Computed values

| Compound | System | Functional | Remark | Result |
|---|---|---|---|---|
| otherwise H-covered Si(001)-(2×1) with SB steps (rebonded) | reaction AsH3(g) → AsH2* + H* (dissociative adsorption) at the two atoms of the upper terrace's last dimer (bare Si and bare Si), lateral cell area of 4.73 nm² | transition-state theory on HSE06-D3(BJ)//r²SCAN+rVV10 with a CCSD(T) cluster correction | r2SCAN+rVV10 missed its lab check on barriers | log10 of the rate of crossing the barrier in s⁻¹ (from the gas at 1 Torr, per free site, 400 °C) 1.8; log10 of the rate of crossing the barrier in s⁻¹ (from the gas at 1 Torr, per free site, 600 °C) 2.0; log10 of the rate of crossing the barrier in s⁻¹ (from the gas at 1 Torr, per free site, 800 °C) 2.1; log10 of the rate of crossing the barrier in s⁻¹ (from the gas at 1 Torr, per free site, 1000 °C) 2.3; log10 of the rate constant of crossing the barrier in s⁻¹ (from the adsorbed state, 400 °C) 8.7; log10 of the rate constant of crossing the barrier in s⁻¹ (from the adsorbed state, 600 °C) 9.6 |
| alpha-cristobalite SiO₂ (101) surface, single silanol coverage 4.9 /nm² | reaction O-H* + SiH3(NSi2H6) → O-SiH3* + disilazane (first ligand exchange), lateral cell area of 1.63 nm² | transition-state theory on ωB97M-V//r²SCAN+rVV10 | r2SCAN+rVV10 missed its lab check on barriers | log10 of the rate of crossing the barrier in s⁻¹ (from the gas at 1 Torr, per free site, 100 °C) -4.9; log10 of the rate of crossing the barrier in s⁻¹ (from the gas at 1 Torr, per free site, 200 °C) -3.9; log10 of the rate of crossing the barrier in s⁻¹ (from the gas at 1 Torr, per free site, 300 °C) -3.2; log10 of the rate of crossing the barrier in s⁻¹ (from the gas at 1 Torr, per free site, 400 °C) -2.8; log10 of the rate constant of crossing the barrier in s⁻¹ (from the adsorbed state, 100 °C) 0.3; log10 of the rate constant of crossing the barrier in s⁻¹ (from the adsorbed state, 200 °C) 2.6 |